Calculated properties

NaV<sub>2</sub>F<sub>5</sub> (I4mm, tetragonal)
functional: r2SCAN+U
largest site-resolved magnetic moment: 1.73 μ_B
magnetic polarization J: 0.00 T
energy of the lowest non-ferromagnetic order relative to the ferromagnetic state: -362.7 meV per magnetic atom